Computed values

RhCo2Ni8 (C2/m)
functional: DFT-PBEsol
volume: 10.7 Å³/atom

Pd₂Ge₃ (P6₃/mmc, No. 194)
functional: DFT-PBEsol
energy of formation: -0.32 eV/atom